Computed values

MgZnSe2 (P-4m2), In_Mg, an ordered alloy by DD-RSH-CAM -> shortest In–Se bond length, q = +1 2.56 Å, off-center distance of the In dopant, charge state +1 0.00 Å, shortest In–Se bond length, q = -1 2.73 Å, off-center distance of the In dopant, charge state -1 1.21 Å